Calculated properties

1. tetragonal Au2LiCs (I-4m2, No. 119): DFT-PBE net magnetization 0.00 μB/atom
2. orthorhombic Ni3Y2B6 (Cmmm, No. 65): DFT-PBE net magnetization 0.00 μB/atom
3. zircon VGdO4: r2SCAN+U net magnetization 0.00 μB/atom
4. orthorhombic Cu5FeBaAs2 (Pmm2, No. 25): r2SCAN+rVV10 net magnetization 0.00 μB/atom
5. UNiSi3 (Cmmm): DFT-r2SCAN net magnetization 0.00 μB/atom
6. monoclinic Ru2Fe3Na5O10 (C2/m, No. 12): DFT-r2SCAN (remark: the magnetic order is undecided) net magnetization 0.00 μB/atom
7. orthorhombic NaLaC2O6 (Pmc2_1, No. 26): DFT-PBE net magnetization 0.00 μB/atom
8. KEuFe4As4 (P4/mmm): DFT-r2SCAN net magnetization 0.00 μB/atom
9. monoclinic FeKRb2F6 (P2_1/c, No. 14): r2SCAN+U (remark: the magnetic order is undecided) net magnetization 0.50 μB/atom
10. hexagonal VTlI3 (P6_3/mmc, No. 194): DFT-PBE net magnetization 0.00 μB/atom
11. orthorhombic PdK2O2 (Immm, No. 71): DFT-r2SCAN net magnetization 0.00 μB/atom
12. monoclinic VCrO5 (Cc, No. 9): r2SCAN+U net magnetization 0.14 μB/atom
13. Ba2HgGe (Fm-3m): r2SCAN+rVV10 net magnetization 0.00 μB/atom
14. tetragonal MnLa2KS5 (I4/mcm, No. 140): DFT-r2SCAN net magnetization 0.44 μB/atom
15. rhombohedral AuNiF6 (R-3, No. 148): DFT-HSE06 net magnetization 0.12 μB/atom
16. trigonal CoF2 (P-3m1, No. 164): DFT-r2SCAN net magnetization 0.50 μB/atom
17. MgGeO2(OH)2 (P21/c): r2SCAN+rVV10 net magnetization 0.00 μB/atom
18. distorted infinite-layer FeCaO2: r2SCAN+U net magnetization 0.00 μB/atom
19. monoclinic Al2SiO5 (Cc, No. 9): r2SCAN0 net magnetization 0.00 μB/atom
20. monoclinic IrHf2Ge (P2_1/m, No. 11): DFT-PBE net magnetization 0.00 μB/atom
21. triclinic Mo7O43P12 (P1, No. 1): r2SCAN+U (remark: the magnetic order is undecided) net magnetization 0.00 μB/atom
22. orthorhombic V2CdO6 (Cmce, No. 64): r2SCAN+rVV10 net magnetization 0.00 μB/atom
23. hexagonal PbCuLa (P6_3/mmc, No. 194): DFT-r2SCAN net magnetization 0.00 μB/atom
24. hexagonal Hg3Pd2Cs (P6/mmm, No. 191): DFT-PBEsol net magnetization 0.00 μB/atom